{"formula": "molybdenum silicide (MoSi2)", "sg": "I4/mmm", "case": "cleavage through a sheet of interstitial C in the (001) plane, C11b structure, 2.44 C per nm² or 1 per 4 primitive cells of the plane, charge-neutral cell, cleaved between atomic planes 1.33 Å apart, Si-terminated on both sides", "xc": "RPBE on rescaled r2SCAN geometries", "remark": "not checked against measurements", "change in the relaxed work of separation per C atom (its segregation energy from the crystal to the new surface, negative if it embrittles) [eV]": -3.63, "relative change in the relaxed work of separation (from the pure crystal's) [%]": -32.1, "relaxed work of separation (both faces together) [J/m²]": 2.95}